{"formula": "RbLiH2Cl4", "sg": "I222", "xc": "HSE06", "mean electron effective mass [electron masses]": 0.49}
{"formula": "CuGaSTe", "sg": "Cc", "xc": "r2SCAN", "mean electron effective mass [electron masses]": 0.12}
{"formula": "La5NO2S4", "sg": "C2/m", "xc": "PBEsol", "mean electron effective mass [electron masses]": 1.08}
{"formula": "LaBS3", "sg": "P21/m", "xc": "LDA", "mean electron effective mass [electron masses]": 0.84}
{"formula": "Cu4Al3GaO8", "sg": "C2/m", "xc": "r2SCAN", "mean electron effective mass [electron masses]": 0.63}
{"formula": "MgSc2SnO6", "sg": "P-3m1", "xc": "r2SCAN", "mean electron effective mass [electron masses]": 0.59}
{"formula": "SnGeS2Se2", "sg": "Cm", "xc": "LDA", "remark": "doubtful: differences from other cells or methods may come from unequal k-meshes, smearings or other settings", "mean electron effective mass [electron masses]": 0.35}
{"formula": "Ba4SrCa3Te8", "sg": "R-3m", "xc": "r2SCAN", "remark": "doubtful: the result may have an error that comes from the set-up or the analysis", "mean electron effective mass [electron masses]": 0.39}
{"formula": "CuInSeS", "sg": "Cc", "xc": "r2SCAN", "remark": "doubtful: the gap is so narrow that the bands may be inverted", "mean electron effective mass [electron masses]": 0.06}
{"formula": "Ag2Al6AsP3Te4", "sg": "Fmm2", "xc": "HISS", "mean electron effective mass [electron masses]": 0.39}
{"formula": "BaSrCa2Sb2O", "sg": "I4mm", "xc": "r2SCAN+rVV10", "mean electron effective mass [electron masses]": 0.20}
{"formula": "alpha-gallium telluride", "case": "2D sheet, 1-layer slab", "xc": "LDA", "mean electron effective mass [electron masses]": 0.27}
{"formula": "Hg2Al3GaSe4", "sg": "Cm", "xc": "LDA", "remark": "doubtful", "mean electron effective mass [electron masses]": 0.24}
{"formula": "BaCa3Mg4P4H4", "sg": "I4mm", "xc": "AM05", "mean electron effective mass [electron masses]": 0.38}
{"formula": "Mg2Zn4In3GaO12", "sg": "Pm", "xc": "LDA", "mean electron effective mass [electron masses]": 0.19}
{"formula": "Mg2Al3GaO8", "sg": "R-3m", "xc": "r2SCAN", "mean electron effective mass [electron masses]": 0.37}